First-principles data

substitutional B on a threefold-coordinated C site with three Si neighbors near the 4H-SiC/SiO2 interface (polar faces), 0.9 Å into the 4H-SiC from interface 2, the C face, (000-1), of 4H-SiC against SiO2 / HISS (remark: one site in one model; the same calculation in HSE06 missed its lab check) / E_t − E_v (+1/0), 4H-SiC: 0.07 eV / E_t − E_v (0/-1), 4H-SiC: 2.69 eV